Calculated properties

| compound | space group | functional | result | lab value |
|---|---|---|---|---|
| rocksalt CsH | - | HSE06@PBE | theoretical lowest direct bandgap 3.125 eV | band gap = 4.4 eV (at zero pressure) |
| YAuS<sub>2</sub> | P3m1 | PET-MAD-S 1.6 (machine-learned potential) | formation energy from the elements -1.27 eV atom⁻¹ | - |